Simulation summary

## CsBaCoFeO4 [C2/m]
DFT (r2SCAN) results
density ρ: 5.43 g/cc
cohesive energy of the solid: 4.76 eV per atom

## Li₂AgAsSe₄ [Pmn2₁, #31]
DFT (r2SCAN) results
density ρ: 4.36 g/cc
E_hull (compound itself excluded from the hull): 16 meV/atom
cohesive energy of the solid: 2.98 eV per atom